Formula & Case & Functional & Remark & Result \\
\hline
dissociation of adsorbed Al(N(CH₃)₂)3Cl into adsorbed Al(N(CH₃)₂)3 and adsorbed Cl on Al-terminated D0₂₃-ZrAl₃(110) & - & rev-vdW-DF2 & this method puts whole depositions too far uphill & reaction energy (each species adsorbed separately) -0.40 eV \\
ferroelectric orthorhombic HfO₂ & La–La complex (LaHf–LaHf), charge -1, spin 1/2, about C1 symmetry, nucleus: La with 8 O at 2.21 to 3.02 Å, part of the defect, 4.72 Å from the atom with the most spin & PBEsol on HSE06 geometries & this charge is never the stable one; the defect's images may have set the spin's place; the electron may be partly the host's own; the isotropic part lacks core polarization & isotropic ¹³⁹La hyperfine coupling a 20.9 MHz; axial ¹³⁹La hyperfine coupling b (A∥ = a + 2b) 19.8 MHz \\
Sn substituting for Al at the coincidence interface of Al-terminated θ-CuAl2(001) with two sheets of graphene & one solute atom per 1.08 nm², matched at 3:20 surface cells, rotated by 15°, graphene strained by 3.5% and -0.4% & r²SCAN+rVV10 & the same calculation in r2SCAN missed its lab check; an idealized interface, with no sites tried inside the graphene & Rice-Wang change in the work of separation per solute atom (negative if embrittling) (solute on the CuAl2 fracture surface) -0.06 eV; change in the work of separation per area (solute on the CuAl2 fracture surface) -0.01 J/m² \\
H transfer from adsorbed SiH₂CH₂CHCH₂ to the Ni/Si-terminated NiSi(010) surface (unit cell with b < a < c) to give SiHCH₂CHCH₂* and H* & - & rev-vdW-DF2 & - & Si-H distance in the transition state (breaking bond) 2.52 Å; magnitude of the transition state's imaginary frequency (rigid slab) 465 cm-1; net Bader charge on the adsorbate in the transition state -1.06 e; zero-point correction to the forward barrier -0.08 eV \\
clean Ge(001)-(2×1) & reaction AsH2C(CH3)3(g) → AsHC(CH3)3* + H* (dissociative adsorption; AsHC(CH3)3 goes to the Ge atom and H to the Sn atom) at neighbouring atoms of two dimers in one row (bare Ge and bare Sn), 2.56 nm² cell & r²SCAN+rVV10 & - & zero-point correction to the activation barrier (from the adsorbed state) -0.11 eV; zero-point correction to the transition-state energy (relative to the separated reactants) -0.08 eV; zero-point correction to the adsorption energy before reaction 0.02 eV; zero-point correction to the reaction energy (from the separated reactants to the product) -0.03 eV \\
H₂O adsorbed on the (101̄5) surface of ruthenium precovered with 0.6 p-cymene per nm² & 1.69 nm² cell, cymene: p-cymene & rev-vdW-DF2 & the search may have missed a lower arrangement of the layer & shortest bond from adsorbate O to surface Ru 2.27 Å; O-H bond length within the adsorbate 0.99 Å \\
the gas-phase protolysis HfH2(CH3O)2 + H2 → HfH3(CH3O) + CH3OH & - & r²SCAN-D4//ωB97X-D3(BJ) & the same calculation in ωB97M-V missed its lab check on transition metals' reaction enthalpies & reaction enthalpy at 298 K 205.6 kJ/mol \\
VOCl₃ + SiH(CH₃)₃ → VH(O)Cl₂ + SiCl(CH₃)₃ (gas-phase ligand exchange) & - & ωB97M-V//ωB97X-D3(BJ) & - & Eckart tunneling factor at the highest transition state (100 °C) 1; Eckart tunneling factor at the highest transition state (200 °C) 1; Eckart tunneling factor at the highest transition state (300 °C) 1; Eckart tunneling factor at the highest transition state (400 °C) 1 \\